Calculated properties

[the study of adsorption in BEEF-vdW (on RPBE's structures)] CdGa2SnAs4 (I-4), (100) surface, slab: large: standard deviation σ_BEEF of the binding energy of adsorbed OH = 0.23 eV, standard deviation σ_BEEF of the binding energy of adsorbed OOH = 0.33 eV, σ_BEEF-vdW(ΔE_ads(OH) − ΔE_ads(OOH)) = 0.19 eV
[the study of adsorption in BEEF-vdW (on RPBE's structures)] (101) tetragonal CNTi2 surface (#123), slab: large: standard deviation σ_BEEF of the binding energy of adsorbed OH = 0.21 eV
[the study of adsorption in BEEF-vdW (on RPBE's structures)] VNiAl (P4mm), (001) surface, slab: large: standard deviation σ_BEEF of the binding energy of adsorbed OH = 0.24 eV
[the study of adsorption in BEEF-vdW (on RPBE's structures)] tetragonal titanium niobium chromium antimonide (Ti8Nb2CrSb5) (#97), (001) slab, slab: large: standard deviation σ_BEEF of the binding energy of adsorbed OH = 0.19 eV
[the study of adsorption in BEEF-vdW (on RPBE's structures)] Mg4Rh3Zn (I4/mmm), (112) surface: standard deviation σ_BEEF of the binding energy of adsorbed OH = 0.27 eV, Bayesian error estimate σ for the adsorption energy of chlorine (BEEF-vdW) = 0.16 eV, BEEF-vdW ensemble spread of the difference between the Cl* and OH* binding energies = 0.20 eV
[the study of adsorption in BEEF-vdW (on RPBE's structures)] (111) cubic intermetallic DyCuIn surface (#216): standard deviation σ_BEEF of the binding energy of adsorbed OH = 0.34 eV, Bayesian error estimate σ for the adsorption energy of chlorine (BEEF-vdW) = 0.21 eV, BEEF-vdW ensemble spread of the difference between the Cl* and OH* binding energies = 0.17 eV
[the study of adsorption in BEEF-vdW (on RPBE's structures)] hexagonal vanadium germanide (VGe2) (#180), (11-21) slab, slab: large: standard deviation σ_BEEF of the binding energy of adsorbed OH = 0.18 eV, standard deviation σ_BEEF of the binding energy of adsorbed OOH = 0.33 eV, σ_BEEF-vdW(ΔE_ads(OH) − ΔE_ads(OOH)) = 0.17 eV